Computed values

| formula | space group | expt. | functional | remark | E_f [eV/atom] |
|---|---|---|---|---|---|
| NaKHgTe | F-43m, cubic | - | HSE06 | - | -0.76 |
| NbV3Au4Al4 | C2/m, monoclinic | - | r²SCAN | not the ground state | -0.36 |
| HfWGe2Si2 | P4mm, tetragonal | - | WC | doubtful: it includes the strain energy of another functional's geometry | -0.30 |
| Pt2CuAg5 | I4/mmm, tetragonal | - | r²SCAN | - | 0.01 |
| Zr3Al | Pmmn, orthorhombic | - | optB86b-vdW | doubtful: it includes the strain energy of another functional's geometry | -0.26 |
| BeZnSn2N4 | I-4, tetragonal | - | PET-MAD-S 1.6+D3(BJ) (machine-learned potential) | - | -0.33 |
| SiSe2 | I4/mcm, tetragonal | SiSe2 (phase not stated): formation enthalpy -177.6 kJ/mol (single crystal, 298.15 K, fluorine combustion calorimetry) | rev-vdW-DF2 | - | -0.35 |
| Mg2Ge4S3Se3 | Cm, monoclinic | - | vdW-DF-cx | doubtful: it includes the strain energy of another functional's geometry | -0.64 |
| HfZrCu4 | F-43m | - | LDA | doubtful: it includes the strain energy of another functional's geometry | -0.07 |
| NiRhCo8 | P4/m, tetragonal | - | r²SCAN | - | -0.01 |
| Ni2B | C2/m | Ni2B (tetragonal, I4/mcm): formation enthalpy -63.8 kJ/mol (298 K) | r²SCAN | - | -0.27 |
| SbAl3P4 | P3m1, trigonal | - | PET-OMat-S (machine-learned potential) | - | -0.32 |
| Mg8Ni3Rh | C2/m, monoclinic | - | SevenNet-l3i5 (machine-learned potential) | - | -0.20 |
| In4Sb3Se | Pmm2 | - | r²SCAN | - | -0.15 |
| Ba2TaNbO6 | Fm-3m | - | LDA | - | -3.30 |
| Li5AgCu4 | Cmmm, orthorhombic | - | LDA | - | -0.03 |